In₂Al₂PAs₃ [No. 160], shear strain of +1.12% between the [11̄00] and [112̄0] directions
functional: GFN1-xTB (tight binding)
remark: without LO-TO splitting
highest zone-center phonon frequency: 364 cm-1

SnPt₄S₃Se₇ [No. 156]
functional: rVV10
remark: without LO-TO splitting
highest zone-center phonon frequency: 289 cm-1

ClF (chlorine monofluoride) [No. 14], pressurized to 6 GPa
functional: DFT (LDA)
remark: without LO-TO splitting
highest zone-center phonon frequency: 654 cm-1

Ta2CoRu5 [I4/mmm]
functional: DFT-PBEsol
remark: without LO-TO splitting
highest zone-center phonon frequency: 256 cm-1